DFT results

SrPu(PO4)2 in C2/m; r2SCAN+U; spin splitting between the valence band edges: 0.17 eV; fully spin-polarised energy range at the bottom of the conduction band: 0.94 eV
monoclinic titanium niobium sulfide (TiNb₂S₆) in C2/m; r2SCAN+rVV10; reflectance at a wavelength of 450 nm: 22 %; reflectance at a wavelength of 550 nm: 38 %; reflectance at a wavelength of 633 nm: 42 %; reflectance at a wavelength of 650 nm: 42 %
tetragonal Ni₇AsP₂ in I4/mmm; r²SCAN; computed VBM–CBM gap: 0.00 eV
monoclinic intermetallic MoRhPt₆ in C2/m; r²SCAN; unscreened Drude plasma energy: 3.55 eV; minimum Drude plasma frequency over polarization directions: 3.37 eV; Q_LSP (−ε′/ε″) at 633 nm: 0.65; solar absorptivity of the opaque material: 24 %; T_vis of a 10 nm film: 11 %; hyperbolic window width: 0.00 eV
monoclinic C₄H₁₀N₈O₈ in P2₁/c; HSE; computed smallest direct gap: 4.75 eV; computed band gap including spin-orbit coupling: 4.75 eV
monoclinic lithium scandium chromium oxide (Li₄ScCrO₆) in C2; HSE; computed smallest direct gap: 2.26 eV
orthorhombic CrPo₂ in Pnnm; r2SCAN+rVV10; computed VBM–CBM gap: 0.00 eV
monoclinic ZnGe₁₄Si₁₇ in Pm; r²SCAN; plasma energy: 1.56 eV; root-mean-square Fermi velocity: 3.92 ×10⁵ m/s; λ × ρ0: 86.6 ×10⁻¹⁶ Ω m²; lowest Drude plasma frequency: 0.45 eV; maximum plasma energy ħω_p: 2.26 eV; ρλ product along the best axis: 45.9 ×10⁻¹⁶ Ω m²
tetragonal intermetallic Er₅Pt₂Bi in I4/mcm; r²SCAN; V/N: 25.1 A^3/atom
hexagonal intermetallic SrPd₆Al₄ in P-6m2; r²SCAN; ⟨q_Bader⟩(Sr): 1.38 e; ⟨q_Bader⟩(Pd): -1.31 e; ⟨q_Bader⟩(Al): 1.62 e
NbVFe4 in F-43m; r²SCAN; interband ε2 at 3 eV: 18; interband ε2 at 5 eV: 8.7
cubic barium tin boride (BaSnB₁₂) in Fm-3m; r²SCAN; K/μ: 1.40; P-wave velocity VP: 8.41 km s⁻¹; vt: 5.09 km s⁻¹; average sound speed v_avg: 5.62 km s⁻¹; Debye temperature TD: 757 K; lower limit of lattice thermal conductivity: 2.1 W/(m·K)
rhombohedral cesium plutonium oxide (CsPuO₂) in R-3m; r²SCAN; density of states at the Fermi level with spin-orbit coupling: 0.14 per eV per atom
CaAcAsH2 in Cmcm; r²SCAN; abs(CQ) for H: 0.0053 MHz; highest H NQR frequency: 0.0041 MHz
trigonal intermetallic Ca₂Au₆In in P-3m1; r²SCAN; Au 5d orbital occupancy per atom: 9.8; centre of gravity of the occupied Au 5d states with respect to the Fermi energy: -4.47 eV; In 5s orbital occupancy per atom: 1.4; centre of gravity of the occupied In 5s states with respect to the Fermi energy: -6.03 eV; In 5p orbital occupancy per atom: 2.7; centre of gravity of the occupied In 5p states with respect to the Fermi energy: -3.07 eV
CoTaTe5 in Cmcm; HSE; computed VBM–CBM gap: 0.00 eV
monoclinic lanthanum ruthenium chloride (La₄RuCl₅) in C2/m; r2SCAN+rVV10; optical absorption per unit volume of a small spherical particle in water between 400 and 700 nm: 7.9 μm²/μm³; optical absorption per unit volume of a small spherical particle in water between 700 and 1350 nm: 5.3 μm²/μm³
monoclinic calcium indium silicide (Ca₂InSi) in P2₁/m; r²SCAN; In 5s orbital occupancy per atom: 1.4; centre of gravity of the occupied In 5s states with respect to the Fermi energy: -5.30 eV; In 5p orbital occupancy per atom: 2.9; centre of gravity of the occupied In 5p states with respect to the Fermi energy: -1.69 eV; Si 3p orbital occupancy per atom: 3.7; centre of gravity of the occupied Si 3p states with respect to the Fermi energy: -1.88 eV
orthorhombic intermetallic NbV₅Mo₆ in Immm; r²SCAN; real relative permittivity (n² − k²) at 633 nm: -1.4; absorptive part ε2 of the complex permittivity for 633 nm light: 28
tetragonal cobalt boride (Co₂B) in I4/mcm; r²SCAN; Co 3d projected DOS at the Fermi level (states/eV per Co atom): 0.52; B 2p projected DOS at the Fermi level (states/eV per B atom): 0.11
tetragonal intermetallic SrZn₂ in I4₁/amd; r²SCAN; E_form: -0.24 eV atom⁻¹
rhombohedral intermetallic BaAuGa₂ in R-3m; r²SCAN; reflectance at a wavelength of 450 nm: 37 %; reflectance at a wavelength of 550 nm: 47 %; reflectance at a wavelength of 633 nm: 50 %; reflectance at a wavelength of 650 nm: 50 %
orthorhombic LaY₂Mg₃Ir₂Pt in Amm2; r²SCAN; Ir 5d orbital occupancy per atom: 8.3; centre of gravity of the occupied Ir 5d states with respect to the Fermi energy: -2.42 eV; Pt 5d orbital occupancy per atom: 9.3; centre of gravity of the occupied Pt 5d states with respect to the Fermi energy: -3.56 eV
K3Po2 in C2/c; r2SCAN+rVV10; K 3p orbital occupancy per atom: 6.0; centre of gravity of the occupied K 3p states with respect to the Fermi energy: -15.09 eV; Po 6p orbital occupancy per atom: 5.0; centre of gravity of the occupied Po 6p states with respect to the Fermi energy: -1.96 eV